At the LDA on r2SCAN+rVV10 geometries level, an unsupported (10-10) nanosheet of 6 cation layers taken from the wurtzite polymorph of ZnO (P6_3mc) (2×1 surface unit cell, area 34 Å², H2O adsorbed on both sides, 3 on each) (remark: not checked against measurements) shows an energy above the bulk hexagonal wurtzite phase (P63mc) plus free H2O at 0 K of -170.0 meV per cation.